Computed values

Compound; Symmetry; Functional; Density [g cm⁻³]; Mean nearest-neighbour distance [Å]; Lattice constant a [Å]; Average distance from the Pt site to its 12 nearest neighbors [Å]
L12 HfPt3; Pm-3m; r²SCAN; 19.71; 2.833; 4.007; 2.833